Within r2SCAN, CaSbO(AsO4) [P212121] is found to have a Sb quadrupolar coupling magnitude of 714 MHz, a position of the highest-frequency peak in the antimony NQR spectrum of 212 MHz, an EFG Vzz (As) of -6.57 ×10²¹ V/m², an electric field gradient asymmetry η at the arsenic nucleus of 0.83, an As quadrupolar coupling magnitude of 49.4 MHz and a position of the highest-frequency peak in the arsenic NQR spectrum of 27.4 MHz.

Within r²SCAN+rVV10, sodium americium selenide (NaAm5Se8) [I-4] is found to have a worst-axis resistivity scaling figure of merit ρ0 × λ of 71.2 ×10⁻¹⁶ Ω m² and a current spin polarization of 100 %.